Calculated properties

Calculations on the band of the antisymmetric Mo-Cl stretch of Cl bonded to Mo (one mode per cell) at the reacting site after the step O-H* + (O)2MoCl3* → (O)3MoCl2* + HCl (earlier: MoCl5 binds at O-H and loses Cl as HCl, then the grafted group loses Cl as HCl to another O-H) on amorphous SiO<sub>2</sub> with 4.1 OH/nm² (slab model with a cell area of 1.5 nm²) with PBEsol (remark: one small patch, and a learned potential made the glass; the product may have lower forms) yield a mean bond length ⟨r⟩ of the stretching bonds of 2.259 Å.